Simulation summary

| formula | theory | E<sub>f</sub> (relative to the atom in c-Si) [eV] | energy after the jump minus energy before [eV] |
|---|---|---|---|
| Si hopping along Si⁰-Si¹⁺-O at a Si(110)/SiO2 interface, model C (entry 47: Si-Si 2.35 Å, Si-O-Si 141°) at +3.2% strain | PET-MAD (a learned potential) | 4.37 | -1.96 |